* trigonal LiScSe₂ in P3̄m1: DFT (PBEsol) K0 49 GPa
* tetragonal BaCu₃In in I4mm: HSE06 hybrid DFT mean density of states in a window of roughly ±0.2 eV centred on EF 0.311 states/eV per atom
* tetragonal ordered In₀.₅Ga₀.₅ in P4/mmm: DFT (PBEsol) K0 51 GPa
* AgCuAl4 in P4/mmm: r2SCAN meta-GGA (remark: without LO-TO splitting) highest-frequency Γ mode without LO–TO splitting 317 1/cm